First-principles data

the reaction Ti(N(CH3)2)2* → Ti(N(CH3)2)* + N(CH3)2* on Si/Ti-terminated C54-TiSi2(131) (axes a < b < c) / rev-vdW-DF2 / Ti-N separation at the saddle point for the dissociating bond: 3.66 Å / imaginary frequency of the transition state (magnitude, rigid slab): 138 cm-1 / net atomic Bader charges summed over the adsorbate in the transition state: -0.07 e / ZPVE correction to the forward barrier height: -0.01 eV
reaction Ti(N(CH3)2)(NH2)(Cp)* + H* → Ti(NH2)(Cp)* + HN(CH3)2* on N/Ti-terminated TiN(100) / rev-vdW-DF2 (remark: the saddle is only one stage's, and another may be higher; DFT didn't follow the whole path) / Ti-N separation at the saddle point for the dissociating bond: 2.19 Å / d_TS(N-H), forming bond: 1.39 Å / imaginary frequency of the transition state (magnitude, rigid slab): 1290 cm-1 / net atomic Bader charges summed over the adsorbate in the transition state: 0.23 e / ZPVE correction to the forward barrier height: 0.02 eV